Compound; Symmetry; System; Theory; Result
Sc2AlN3; No. 164; (0001) biaxial strain, ε = +0.8%; sX-LDA; calculated smallest direct gap 2.856 eV
TiPd3Au2; No. 65; -; SevenNet-l3i5 (machine-learned potential); "shear modulus (Hill average) 38.39 GPa; Young's modulus (Hill average) 105.4 GPa; Poisson's ratio (Hill average) 0.373; longitudinal speed of sound in a polycrystal 3.814 km/s; transverse speed of sound in a polycrystal 1.718 km/s; elastic Debye temperature 228.0 K"